First-principles data

1. a-InGaZnO4 (low density, 5.53 g/cc), In atom (bonded to 6 O; 2.81 Å from the defect) at interstitial H (charge +1; as a hydroxyl; nearest metals Zn at 2.5 Å, Zn at 2.5 Å, In at 2.8 Å, Zn at 3.4 Å and In at 3.5 Å): LAK on r2SCAN geometries (remark: such values missed their lab check, which had only other elements; a learned potential made the glass; the sign means little, as η is near 1) C_Q(¹¹⁵In) -238 MHz